First-principles data

Crystal  Symmetry  Theory  Principal EFG component Vzz at the Ta site [×10²¹ V/m²]  EFG asymmetry (Ta)  Ta quadrupolar coupling constant CQ (absolute value) [MHz]  Highest pure quadrupole resonance frequency of tantalum [MHz]
Ti8Ta  I4/mmm  r2SCAN meta-GGA  1.53  0.00  117  25.1